First-principles data

crystal; case; functional; remark; electron binding energy of occupied level 8, numbered downward from the highest with degenerate levels taken together [eV]; electron binding energy of occupied level 9, numbered downward from the highest with degenerate levels taken together [eV]; electron binding energy of occupied level 10, numbered downward from the highest with degenerate levels taken together [eV]; electron binding energy of occupied level 11, numbered downward from the highest with degenerate levels taken together [eV]; electron binding energy of occupied level 12, numbered downward from the highest with degenerate levels taken together [eV]; electron binding energy of occupied level 13, numbered downward from the highest with degenerate levels taken together [eV]
gaseous Zn(OiPr)2; name: diisopropoxozinc; G0W0@ωB97X-D3(BJ)//ωB97X-D3(BJ); not checked against measurements; 14.0; 14.8; 14.8; 15.0; 15.3; 16.0